DFT results

(100) cubic BiK<sub>3</sub>Te<sub>3</sub> surface (P2<sub>1</sub>3) | r²SCAN+rVV10 | ionization energy: 4.42 eV
trigonal Bi<sub>2</sub>CdIr<sub>11</sub>Pt<sub>2</sub>Sn<sub>12</sub> (P-3m1) | r2SCAN meta-GGA | total magnetic moment per atom: 0.00 μB per atom
Na2ZnH2Te (Pnma) | r²SCAN+rVV10 | V/N: 20.2 Å³/atom
monoclinic O<sub>5</sub>SSn (C2/c) | r2SCAN meta-GGA | total magnetic moment per atom: 0.00 μB per atom
double perovskite Cl<sub>6</sub>Cs<sub>2</sub>LuNa | r²SCAN+rVV10 | shear modulus μ: 15 GPa | E: 38 GPa
monoclinic Be<sub>5</sub>Cu<sub>12</sub>Ge<sub>6</sub>PbSe<sub>24</sub> (C2) | HSE06 hybrid DFT | E<sub>form</sub>: -0.45 eV/atom
WSi3 (Cmcm) | r2SCAN meta-GGA | V/N: 14.1 Å³/atom
tetragonal AsCsMg (P4/nmm) | r2SCAN meta-GGA | total magnetic moment per atom: 0.00 μB per atom
hexagonal Co<sub>24</sub>CsGe<sub>26</sub> (P6/mmm) | r2SCAN meta-GGA | total magnetic moment per atom: 0.00 μB per atom
Bi2SbSe4 (C2/m) | r²SCAN+rVV10 | calculated density: 6.75 g/cm3 | energy above the convex hull of competing phases: 129 meV/atom | E<sub>coh</sub>: 2.92 eV/atom | total DOS at the Fermi energy: 0.28 per eV per atom
tetragonal Bi<sub>4</sub>Pb<sub>3</sub>Pt<sub>3</sub> (P4/m) | r2SCAN meta-GGA | shear modulus μ: 16 GPa | E: 44 GPa
cubic GeTc<sub>2</sub>W (Fm-3m) | r2SCAN meta-GGA | V/N: 14.5 Å³/atom
cubic MgO<sub>6</sub>Ra<sub>2</sub>W (Fm-3m), nickel interstitial | the study of a defect (r²SCAN, against HSE06's band edges) | energy of formation of the defect with the Fermi energy at the gap centre, in the growth limit that favours it: 2.32 eV | interstitial incorporation energy of nickel from its elemental phase, with the Fermi level at the centre of the band gap: 2.32 eV
tetragonal La<sub>2</sub>O<sub>5</sub>Os (I4/m) | DFT (PBEsol) | E<sub>form</sub>: -2.65 eV/atom
cubic S<sub>2</sub>Sc<sub>5</sub>Se<sub>6</sub> (P4<sub>3</sub>32) | r²SCAN+rVV10 | total magnetic moment per atom: 0.00 μB per atom
tetragonal Cd<sub>14</sub>GeTe<sub>16</sub> (P-42m) | HSE06 hybrid DFT | calculated energy gap: 1.53 eV
cubic Be<sub>3</sub>N<sub>4</sub>W (P-43m) | a search for surface states (r²SCAN) (remark: may differ on a face or cut of like energy; a learned potential puts a cut that couldn't be used 0.51 J/m² lower) | calculated portion of the bandgap spanned by surface states: 1.13 eV | calculated extent of occupied surface states into the band gap: 0.71 eV | calculated extension of empty surface states into the gap from the conduction band edge: 0.42 eV
trigonal Co<sub>7</sub>Ge<sub>2</sub> (P-3m1) | r2SCAN meta-GGA | calculated density: 9.10 g/cm3 | energy above the convex hull of competing phases: 43 meV/atom | E<sub>coh</sub>: 4.54 eV/atom | total DOS at the Fermi energy: 0.71 per eV per atom
Li2AgI3 (Cmc21), Te on I's site | the study of a defect (r²SCAN+rVV10, against HSE06's band edges, with one trapped carrier's self-interaction removed) | energy of formation of the defect with the Fermi energy at the gap centre, in the growth limit that favours it: 0.65 eV
Li4Ag5CuCd4In10S24 (P-4) | r²SCAN+rVV10 | total magnetic moment per atom: 0.00 μB per atom
orthorhombic HfLa<sub>2</sub>O<sub>5</sub> (Pnma) | HSE06 hybrid DFT | calculated direct band gap: 5.63 eV | calculated density: 6.82 g/cm3 | energy above the convex hull of competing phases: 25 meV/atom
monoclinic F<sub>6</sub>Ti (C2/m) | r²SCAN+rVV10 | V/N: 12.4 Å³/atom
monoclinic AlCuGaRbS<sub>4</sub> (C2/c), phosphorus atom occupying a sulfur lattice site | r2SCAN meta-GGA | width of the acceptor-related luminescence band at room temperature: 0.33 eV
tetragonal PbSrTe<sub>2</sub> (I4<sub>1</sub>/amd) | r²SCAN+rVV10 | calculated density: 6.39 g/cm3 | E<sub>coh</sub>: 3.76 eV/atom
trigonal K<sub>2</sub>Sc<sub>9</sub>Te<sub>10</sub> (P-3m1), scheme: MBD-FI, parts: layers | HSE06+TS (on r²SCAN+rVV10's structures) (remark: unreliable with an alkali metal) | E<sub>exf</sub> (HSE06+TS): 101.6 meV Å⁻²
orthorhombic Al<sub>2</sub>CuRh (Cmme) | r2SCAN meta-GGA | V/N: 13.2 Å³/atom
tetragonal Co<sub>5</sub>FeMn<sub>2</sub>Sn<sub>2</sub> (I4/mmm) | r2SCAN meta-GGA | max. atomic moment: 3.74 μB | saturation magnetization: 1.55 T | absolute spin polarisation at the Fermi level: 3 % | energy by which FM order is favored over the best competing order: 8 meV per magnetic atom
monoclinic BiNa<sub>2</sub>SbSe<sub>4</sub> (P2/m) | r2SCAN meta-GGA | E<sub>form</sub>: -0.79 eV/atom
V5O4 (C2/m), (40-1) surface | r2SCAN meta-GGA | surface energy: 1.38 J m-2
Nb3Mo7 (C2/m), interstitial H | r2SCAN meta-GGA | binding energy E<sub>b</sub> of one inserted H atom: -0.11 eV | ΔV<sub>rel</sub>(H_i): 3.1 Å3 | change in total magnetic moment of the cell on adding one H atom: 0.00 μB
ScNi3 (R-3m), (11-26) surface | r2SCAN meta-GGA | workfunction: 4.08 eV
trigonal F<sub>2</sub>NNb (P3<sub>1</sub>21), ion: F, by: vacancy, directions: 3 | a search for hops corrected in HSE06 (with a learned potential, which alone relaxed some or all structures) | HSE06 hybrid-functional 3D percolation barrier for fluorine vacancy hopping: 0.39 eV